Compound; Symmetry; Case; Theory; Remark; Result
ordered Al0.5In0.5P0.25As0.75; No. 12; (001) biaxial strain, ε = +1.2%; HSE; -; "density of states within about 0.2 eV of the Fermi level 0.309 states/eV per atom; energy relative to the unstrained cell 2.821 meV/atom; mean in-plane stress, positive in tension 1.827 GPa"
TiAlC2; P4/mmm; -; HISS+SOC; -; "density of states within about 0.2 eV of the Fermi level 0.439 states/eV per atom; mean Fermi velocity 4.882 10⁵ m/s"
Ta2AlB; P63/mmc; -; GGA-PBEsol; -; "density of states within about 0.2 eV of the Fermi level 0.243 states/eV per atom; shear modulus (Hill average) 124.8 GPa; Young's modulus (Hill average) 304.4 GPa; elastic constant C11 337.9 GPa; elastic constant C12 96.81 GPa; elastic constant C13 116.9 GPa"
ordered ScTe0.5Se0.5; No. 194; -; r2SCAN-L; -; density of states within about 0.2 eV of the Fermi level 0.448 states/eV per atom
YAuZnAl2; No. 107; same cell size and shape as YCuZnAl2; GGA-PBEsol; -; "density of states within about 0.2 eV of the Fermi level 0.374 states/eV per atom; Drude plasma energy (mean over directions) 5.480 eV; Drude plasma energy (in the basal plane) 5.599 eV; Drude plasma energy (along c) 5.233 eV; resistivity times mean free path, ρλ (mean over directions) 12.57 10⁻¹⁶ Ω m²; resistivity times mean free path, ρλ (in the basal plane) 12.13 10⁻¹⁶ Ω m²"
BaAuO2; No. 194; under +1.12% shear between [0001] and [11-20]; HSE; -; "density of states within about 0.2 eV of the Fermi level 1.413 states/eV per atom; energy relative to the unstrained cell 0.074 meV/atom; shear stress 0.089 GPa"
Ti2PtS2Se4; No. 156; same cell size and shape as Sn2PtS2Se4; rVV10+SOC; -; density of states within about 0.2 eV of the Fermi level 0.523 states/eV per atom
Zr3VN4; Pmm2; on the lattice of Zr3TiN4; HSE; -; density of states within about 0.2 eV of the Fermi level 0.376 states/eV per atom
Zr2NbN3; No. 164; -; GGA-PBEsol; -; "density of states within about 0.2 eV of the Fermi level 0.360 states/eV per atom; Drude plasma energy (mean over directions) 8.046 eV; Drude plasma energy (in the basal plane) 8.216 eV; Drude plasma energy (along c) 7.696 eV; resistivity times mean free path, ρλ (mean over directions) 6.983 10⁻¹⁶ Ω m²; resistivity times mean free path, ρλ (in the basal plane) 6.543 10⁻¹⁶ Ω m²"
Fe2Si; No. 164; under +0.75% shear between [0001] and [11-20]; SCAN+rVV10; doubtful; "density of states within about 0.2 eV of the Fermi level 0.268 states/eV per atom; spin polarisation near the Fermi level 80.51 %; largest spin moment on one atom 2.745 μB"
AlPt5P; No. 123; -; r2SCAN+SOC; -; density of states within about 0.2 eV of the Fermi level 0.145 states/eV per atom
Ti3Pd; Pm-3n; -; MS2; -; density of states within about 0.2 eV of the Fermi level 1.322 states/eV per atom
Cu2HgGeSe2Te2; No. 42; (010) biaxial strain, ε = -0.8%; r²SCAN; -; "density of states within about 0.2 eV of the Fermi level 0.064 states/eV per atom; energy relative to the unstrained cell 1.032 meV/atom; mean in-plane stress, positive in tension -0.818 GPa"
SrYZn2Si2; No. 164; -; HSE; -; density of states within about 0.2 eV of the Fermi level 0.341 states/eV per atom
ordered SrZn0.5Cd1.5PbSi; No. 5; -; r2SCAN+SOC; -; density of states within about 0.2 eV of the Fermi level 0.369 states/eV per atom
NaAgAlF6; No. 5; -; r2SCAN+SOC; -; density of states within about 0.2 eV of the Fermi level 0.629 states/eV per atom